First-principles data

Hf11TiN16 in P-4 | r2SCANh | enthalpy of formation: -1.8 eV/atom
Mg3WO6 in R3, rhombohedral | r2SCAN | enthalpy of formation: -2.8 eV/atom